We ran optB88-vdW//rev-vdW-DF2 on the reaction Ni(CO)4* → Ni(CO)3* + CO* on Ni-terminated δ-Ni2Si(100) (axes b < a < c) (remark: this method puts whole depositions too far uphill) and found that its ΔE of reaction with adsorbates at infinite separation is -1.71 eV.

We ran r²SCAN on an In atom (neighbours O at 2.03, 2.18, 2.19, 2.20, 2.23 and 2.28 Å; nearest metal Ga at 3.11 Å; 4.41 Å from the defect) at an O vacancy with one H 3.7 Å away (charge 0; as H on metal; the missing O was bonded to 2 In and 1 Ga; the metals nearest to the vacant site are In at 2.0 Å, Zn at 2.2 Å, Zn at 2.6 Å, Zn at 2.7 Å and Ga at 2.9 Å) in InGaZnO₄ quenched into the amorphous state at 270 K ps⁻¹ (remark: a learned potential made the glass; it may ionize in a larger cell) and found that its s-like net spin within the atom's PAW radius is 0.004 electrons, its spin-up minus spin-down p occupancy of the atom's PAW sphere is 0.002 electrons and its nd↑ − nd↓ in the atom's PAW sphere is 0.001 electrons.

We ran rev-vdW-DF2 on the band of the rock of CH3 bonded to Si (the highest in wavenumber of 3 such; 3 modes per cell) at the reacting site after the step S-H* + SiMe3(NMe2) → S-SiMe3* + HNMe2 on germanium (100)-(2×1) surface with one SH group and one hydrogen atom per dimer and the groups lined up on one side of the row (slab model with a cell area of 1.3 nm²) (remark: not checked against measurements; the product may have lower forms) and found that its IR intensity per cell with the field normal to the surface is 82 km/mol.

We ran r²SCAN+rVV10 on a top Si atom (originally bonded to 4 O) carrying 2 CF3COO (the surface has 2 H on its O atoms) on amorphous SiO₂ bearing 1.4 free OH groups per nm² (in-plane supercell area: 1.45 nm2) (remark: a state may be metastable; another Si also takes a fifth neighbour, which the equation doesn't show; one patch of a glass that a learned potential made; the site is in a strained three-membered ring; the surface is metastable, as it has a lower form) and found that its outward movement of the Si atom is 1.73 Å and its number of surface atoms still bonded to the Si atom is 1.

When an O atom (bonded to 2 Ga and 1 Zn; 3.34 Å from the defect) at interstitial H (charge +1; as a hydroxyl; nearest metals Ga at 2.5 Å, Ga at 2.5 Å, Zn at 2.9 Å, In at 3.0 Å and In at 3.9 Å) in a-In–Ga–Zn–O with cation ratio In:Ga:Zn = 1:2:1 is calculated with r²SCAN (remark: not checked against measurements; a learned potential made the glass; without the cell's charged background, about 0.2 eV higher per unit of positive charge; with the core hole its sign may differ), the initial-state contribution to the O 1s binding energy shift from the average over O atoms in the defect-free film is -0.19 eV and the ΔEB(O 1s, initial state) with respect to the same site in the defect-free cell is -0.02 eV.

When W on the Ga site in Ga₇AlAs₈ (space group F-43m) (ordered alloy, Wyckoff position 4a, coordinated by 4 As at an average distance of 2.46 Å) is calculated with r²SCAN, the tungsten Bader net charge at a total defect charge of +1 is 0.98 e and the tungsten Bader net charge at a total defect charge of -1 is 0.76 e.

When the reaction AlH3(N(CH3)3)* → AlH2(N(CH3)3)* + H* on Al-terminated Al3Ta(110) precovered with 8.6 CH3O per nm² (periodic surface cell of 1.4 square nanometres) is calculated with rev-vdW-DF2 (remark: this method missed its lab check on clean surfaces' barriers; an adsorbed state may be short-lived; it may split as it lands; the layer has a lower arrangement that the search missed; the surface itself rearranges; the layer rearranges into a higher form than its reference, and a lower one may exist; only an estimate, as no saddle converged), the intrinsic activation energy of the surface step, from the adsorbed reactant is 0.50 eV.

When the reaction O-H* + O-Hf(OtBu)3* → (O)2Hf(OtBu)2* + tBuOH (later ligand exchange; following O-H* + Hf(OtBu)4 → O-Hf(OtBu)3* + tBuOH; the grafted Hf is bonded to two O of the surface) on hydroxylated monoclinic HfO₂(-111) with 2.3 terminal and 2.3 bridging OH/nm² (1.31 nm² simulation cell) is calculated with r²SCAN+rVV10 (remark: the saddle may be that of another motion), the d(H–O) at the TS (bond formed) is 0.97 Å, the d(Hf–O) at the TS (bond formed) is 2.20 Å, the transition-state interatomic distance of the O–H bond broken in the reaction is 2.32 Å, the TS bond length of the shorter of the two Hf–O bonds that are cleaved is 2.31 Å, the R(Hf-O) in the transition-state geometry, longer of the two bonds broken is 3.98 Å and the lower bound on the size of the imaginary frequency along the reaction coordinate at the TS is 118 cm-1.

When Ti(CH3CH(CH2)O)(CH3CH(CH3)O) adsorbed on Si/Ti-terminated Ti5Si3(0001) is calculated with r²SCAN+rVV10//rev-vdW-DF2 (remark: the same calculation in rev-vdW-DF2 missed its lab check; run without spin, with rev-vdW-DF2's change with spin added; the program warned about an electronic state), the formation energy referenced to solid Ti and gas-phase CH₄, H₂O and H₂ is -0.43 eV.

When a wurtzite-phase Zn₀.₆₇Mg₀.₃₃O (0001) layer between two grounded Zr-terminated ZrN (111) contacts (8 cation planes thick, ordered alloy with zigzag chains of the rarer cation, rock-salt ZrN strained to fit the film, single domain, at the interface that the polarization points away from) is calculated with r²SCAN+rVV10 (remark: not checked against measurements; an interface reacted), the density of atomic contacts across the interface between film-side O and electrode-side Zr is 33.0 per nm², the shortest distance from a film oxygen atom to an electrode zirconium atom is 2.13 Å, the average length of interfacial contacts between O atoms of the film and Zr atoms of the electrode is 2.17 Å, the density of atomic contacts across the interface between film-side Mg and electrode-side Zr is 7.3 per nm², the shortest distance from a film magnesium atom to an electrode zirconium atom is 3.61 Å and the average length of interfacial contacts between Mg atoms of the film and Zr atoms of the electrode is 3.61 Å.

We ran PBE0-D3(BJ)/SMD//B3LYP-D4 on breaking of the Si–N bond in the SiCN model compound Si(CH₃)(NH₂)₂-NHSiH₃ by HF combined with HCl under aqueous conditions (associative reaction path, 1 M etchant as a preformed complex, 3 added explicit waters) (remark: this method missed its lab check; the change with temperature is unreliable; probably overstates the barrier, as another protonated group would leave first; ωB97M-V's Si-N barriers are far below those from measured etch rates) and found that its log10 of the per-bond transition state theory rate in s⁻¹ at 80 °C with 1 M preformed etchant complex is 5.4.

When Al substituting for Ru at the coincidence interface of RuAl(110) with Ta-terminated WC-type TaN(0001) (6:10 surface-cell coincidence at 24.7° rotation, TaN strained by 1.6% and -0.5%, one antisite atom per 1.51 nm²) is calculated with GGA-PBEsol (remark: not checked against measurements; an idealized interface, with no sites tried inside the TaN), the solute binding energy at the most stable site relative to a substitutional site in bulk RuAl, negative if bound is 0.11 eV.

When the etch step (*Si)2(*SiF)SiF + F2(g) → (*Si)(*SiF)SiF2 + *SiF (F2 breaking the Si-Si back bond; biaxially strained by -2%) on F-terminated Si(100)-(2×1) (one F per dimer atom) (lateral cell size: 1.14 nm²) is calculated with r²SCAN+rVV10, the ΔE_ZPE of adsorption into the pre-reaction state is 0.02 eV and the zero-point energy correction to the reaction energy relative to the separated reactants is 0.08 eV.

We ran HSE06-D3(BJ)//r²SCAN+rVV10 on the reaction Si2H6(g) → SiH3* + SiH3* (dissociative adsorption; SiH3 goes to the N atom and SiH3 to the Al atom) at two bonded surface atoms (bare Al and bare N) on clean AlN(10-10) (1.23 nm² cell) (remark: not checked against measurements; other bonds change too) and found that its reaction energy relative to the separated reactants is -3.08 eV.

When gaseous CF3CHFCF3 (name: 1,1,1,2,3,3,3-heptafluoropropane) is calculated with binary-encounter-Bethe (BEB) theory on G0W0 levels//ωB97X-D3(BJ) (remark: not checked against measurements), the incident electron energy at maximum ionization cross section is 118 eV.

We ran GGA-PBEsol on the band of the antisymmetric deformation of CH3 bonded to C (mixed with the bend of CH bonded to two C and Ru; 2 modes per cell) at the reacting site after the step Ru(EtCp)2 → C14H17Ru* + H* (Ru(EtCp)2 dissociates at a C-H bond of an ethyl's CH3) on Ir(111), with a quarter layer of O in fcc hollows (2×2) (1.0 nm² cell) (remark: such values missed their lab check in r2SCAN+rVV10; the product may have lower forms) and found that its intensity-weighted ⟨ν̃_harm⟩ is 1417 cm-1.